{"compound": "IrRhSi2", "space_group": "P2_1/m, #11", "system": "(010) plane strained biaxially by +1%", "method": "r2SCAN", "ΔE vs. the undeformed cell [meV per atom]": 2.836, "mean in-plane stress σ∥ (positive = tensile) [GPa]": 3.345}